DFT results

formula, system, theory, remark, result
amorphous SiO2 surface with 4.1 OH groups per nm², "band of the bend of OH bonded to Si (mixed with the motion of the slab's own bonds; Si-O stretch of OH bonded to Si; the 2nd highest in wavenumber of 3 such; one mode per cell) at the reacting site before the step O-H* + SiMe3(OEt) → O-SiMe2(OEt)* + CH4, simulation cell of 1.5 nm²", DFT-PBEsol, "such values missed their lab check in r2SCAN+rVV10; one small patch, and a learned potential made the glass; less sure, as it couples to atoms that were held", harmonic vibrational frequency 853 cm⁻¹
amorphous In-Ga oxide (In:Ga = 1:2), "In atom (bonded to 5 O; to 6 O without the defect; 3.95 Å from the defect) at interstitial H (charge +1; as a hydroxyl; nearest metals Ga at 2.2 Å, Ga at 2.4 Å, Ga at 2.7 Å, Ga at 2.7 Å and Ga at 2.8 Å)", DFT-r2SCAN, "not checked against measurements; a learned potential made the glass; includes a lasting rearrangement of the glass; without the cell's charged background, about 0.2 eV higher per unit of positive charge; with the core hole its sign may differ", "In 1s binding energy shift in the initial-state approximation, relative to the In mean in the pristine film -0.07 eV; In 1s binding energy shift in the initial-state approximation, relative to the same atom without the defect 0.16 eV"
"chlorine incorporated in place of oxygen in an amorphous oxide of In, Ga and Zn in the atomic ratio 2:3:1", -, HSE06 (relaxed in HSE06), a learned potential made the glass; not checked against measurements; a lower hop is often missed; one hop doesn't show how mobile it is; the sites that gave a value needn't be typical, "std. dev. over sites of the minimum single-hop Cl migration energy, charge state +1 0.37 eV"
SiCl2 adsorbed on the Rh(100) surface, -, detailed balance with unit sticking on rev-vdW-DF2, "this method missed its lab check on binding energies; some starts fell apart, so it may be short-lived", log10 of the rate constant for desorption in s⁻¹ at 200 °C -20.5; log10 of the rate constant for desorption in s⁻¹ at 300 °C -14.0; log10 of the rate constant for desorption in s⁻¹ at 400 °C -9.5